- Mg3CrO6 in R3, #146: mBJ onset of strong absorption (10 per μm) 1.532 eV, reflectance at 589 nm 28.68 %, refractive index at 589 nm 3.100, extinction coefficient at 589 nm 0.758, refractive index at 193 nm 1.286, extinction coefficient at 193 nm 1.327
- LiAgVF6 in P312, #149: DFT-HSE06 (remark: doubtful: the run may have ended in a false, metastable or unconverged electronic or spin state) largest spin moment on one atom 1.201 μB
- C18H14N2O2Te2 in P2_1/c, #14: DFT-r2SCAN (remark: doubtful: it includes the strain energy of another functional's geometry) energy of formation -0.05 eV/atom
- ZrPt3SSe7 in Cm: r²SCAN+rVV10 density 7.780 g/cm³, mean distance to the nearest neighbour 2.505 Å, lattice constant a 23.81 Å, lattice constant b 3.710 Å, lattice constant c 6.305 Å, β of the conventional cell 104.8 °
- RuVMo2N2 in Amm2: DFT-HSE06 theoretical band gap 0.00 eV
- USn3 in P4/mmm, #123: MGGAC net moment 0.00 μB/atom
- YCu2O4 in I41/a, +1.5% biaxial strain in the (001) plane: DFT-r2SCAN strain normal to the (001) plane -0.868 %
- Ti3Sn in Cmcm, #63, shear strain of +1.12% between the [100] and [010] directions: DFT-HSE06 theoretical band gap 0.00 eV
- LaScCu2O4 in P-3m1, #164: SCAN volume 15.5 Å³/atom
- LaTa2Ge2 in I4/mmm, #139: PET-OMAD-S (machine-learned potential) shear modulus (Hill average) 48.17 GPa, Young's modulus (Hill average) 126.4 GPa, elastic constant C11 157.6 GPa, elastic constant C12 141.9 GPa, elastic constant C13 55.09 GPa, elastic constant C33 195.7 GPa
- MnFe2Ga in P4/mmm: PBEsol+DMFT largest lasting moment of a d shell in the paramagnet 2.366 μB, largest instantaneous moment of a d shell 2.882 μB
- La4InGa3O12 in P-1, #2: DFT-r2SCAN (remark: doubtful) hole mass (harmonic mean over directions) 2.327 m_e
- Ga3PBi2 in P4/mmm, #123: SCAN density of states within about 0.2 eV of the Fermi level 0.422 states/eV per atom
- Ta3CrAl2C2 in P3m1, #156: SevenNet-l3i5 (machine-learned potential) energy of formation -0.44 eV/atom
- YTa7O19 (yttrium heptatantalate) in P-6c2, #188, (0001)-plane biaxial strain: +0.5%: DFT-PBEsol (remark: without LO-TO splitting) top optical phonon 973 cm-1
- Cs4Ag2PAs in Amm2, #38, (100)-plane biaxial strain: +1.6%: DFT-HSE06 volume 37.3 Å³/atom
- Fe2Mg2OTe3 in P-4m2, #115, parallel spins: N12 largest spin moment on one atom 2.278 μB
- TlPbBr3 in Pnma, #62: DFT-r2SCAN mean electron mass 0.42 m_e
- C2H7N3O2 in P-1, #2, pressurized to 1 GPa: r²SCAN+rVV10 (remark: doubtful) hole mass (harmonic mean over directions) 3.093 m_e
- VIr4Ge3 in I4/mmm: DFT-PBEsol density of states within about 0.2 eV of the Fermi level 0.534 states/eV per atom, spin polarisation near the Fermi level 30.64 %, largest spin moment on one atom 1.270 μB, magnetocrystalline anisotropy (positive for an easy axis) 0.063 meV/atom, magnetocrystalline anisotropy per volume (positive for an easy axis) 0.719 MJ/m³, orbital moment of the most magnetic element 0.028 μB
- Mn4FeNi3 in Pmmm, #47, uniaxial strain ∥ [010]: +2%: DFT-PBEsol density of states within about 0.2 eV of the Fermi level 0.957 states/eV per atom, spin polarisation near the Fermi level 2.11 %, largest spin moment on one atom 3.418 μB, energy relative to the unstrained cell 2.571 meV/atom, uniaxial stress, positive in tension 3.643 GPa
- C6H8N2O2 in P21/c, +1% biaxial strain in the (010) plane: rVV10 energy relative to the unstrained cell 0.202 meV/atom, mean in-plane stress, positive in tension 0.374 GPa
- Cu2HgGeSeS2Te in Cm, #8: DFT-r2SCAN shear modulus (Hill average) 24.16 GPa, Young's modulus (Hill average) 64.32 GPa, Poisson's ratio (Hill average) 0.331, longitudinal speed of sound in a polycrystal 3.958 km/s, transverse speed of sound in a polycrystal 1.989 km/s
- Ga3B4N4P3 in R3m, #160, pressurized to 4.5 GPa: rev-vdW-DF2 volume 10.9 Å³/atom
- Ni3AuAl2 in P6/mmm, #191: DFT-r2SCAN volume 14.4 Å³/atom
- ε-FeSi in P213, at 4 GPa: DFT-r2SCAN lowest optical phonon at the zone centre (negative if imaginary) 236.2 cm⁻¹
- TaP (tantalum phosphide) in Cmcm, #63: AM05 (remark: doubtful: it includes the strain energy of another functional's geometry) energy of formation -0.70 eV/atom
- HfFeRhIn in P-42m: DFT (LDA) (remark: doubtful: it includes the strain energy of another functional's geometry) energy relative to the F-43m order -8.663 meV/atom
- Ti2Pt3S3Se7 in P3m1, #156, shear strain of +5.4% between the [11-20] and [1-100] directions: rev-vdW-DF2 density of states within about 0.4 eV of the Fermi level 0.325 states/eV per atom, energy relative to the unstrained cell 9.090 meV/atom, shear stress 2.607 GPa
- Sb2S2Se in R-3m, #166: rev-vdW-DF2 lowest optical phonon at the zone centre (negative if imaginary) 56.50 cm⁻¹
- AgIn4 in R-3m, #166: MACE-MPA-0 (machine-learned potential) lowest optical phonon at the zone centre (negative if imaginary) 21.45 cm⁻¹
- PbBiAsS5 in P-1, #2: AM05 theoretical band gap 1.49 eV